Simulation summary

r²SCAN run on CaYO(BO3) in Pnma finished: hole mass (along c) = 1.4 m_e, hole mass (along a) = 4.5 m_e, hole mass (along b) = 7.4 m_e
r²SCAN run on Ca2Rh4InGe3 in P-4m2 finished: absorption of a small sphere in water (400 to 700 nm) = 24 μm²/μm³, absorption of a small sphere in water (700 to 1350 nm) = 5.3 μm²/μm³
HSE06 run on TlMoOI4 in C2 finished: theoretical band gap = 1.21 eV
r²SCAN run on MoPtSi in Pnma finished: elastic constant (C44) = 98.0 GPa, elastic constant (C55) = 88.4 GPa, elastic constant (C66) = 136 GPa
r2SCAN+rVV10 run on TlLaSnBr6 in P-31c finished: hole mass (in the ab plane) = 0.99 m_e, hole mass (along c) = 1.0 m_e
r²SCAN run on CaAuGa in Imm2 finished: field gradient Vzz (Ga) = 1.16 ×10²¹ V/m², field gradient's asymmetry (Ga) = 0.89, quadrupole coupling size (Ga) = 4.81 MHz, highest NQR line (Ga) = 2.71 MHz
r2SCAN+rVV10 run on Zr3Te4S2 in P3m1 finished: reflectance (450 nm) = 25 %, reflectance (550 nm) = 38 %, reflectance (633 nm) = 49 %, reflectance (650 nm) = 50 %
r²SCAN run on W4Ir5Zn in P4/mmm finished: volume = 14.7 Å³/atom